Calculated properties

the reaction CH3C(CH)(CH3)NH2* → CH3C(C)(CH3)NH2* + H* on Rh(111); rev-vdW-DF2; transition-state C–H bond length for the bond being broken: 1.53 Å; ν‡ (magnitude of the imaginary frequency, fixed slab): 709 cm-1; Bader charge on the adsorbate in the transition state (net): -0.11 e; zero-point energy correction to the forward activation energy: -0.14 eV